## Pb2SnSTe2 (space group No. 156), Cu_Pb defect (next to 6 Te), 1 of 8 replaced
PBEsol results
calculated gap between filled and empty levels: 0.000 eV